Q: What does r2SCAN give for Ce2VWN6 in No. 14?
A: The net spin moment is 0.00 μB/atom.

Task: estimate the r2SCAN+U result for Li3WF7 in No. 160.
Answer: net spin moment 0.18 μB/atom